DFT results

With DFT (PBEsol), we obtain for bct Sn [I4/mmm, No. 139] a density of states within about 0.2 eV of the Fermi level of 0.538 states/eV per atom, a mean Fermi velocity of 15.09 10⁵ m/s, a shear modulus (Hill average) of 12.73 GPa, a Young's modulus (Hill average) of 35.49 GPa, an elastic constant C11 of 60.74 GPa and an elastic constant C12 of 49.91 GPa. When Sn (I41/amd) is measured, the shear modulus is 18.4 GPa (cast). When Sn (β, I41/amd) is measured, the Young's modulus is 50 GPa.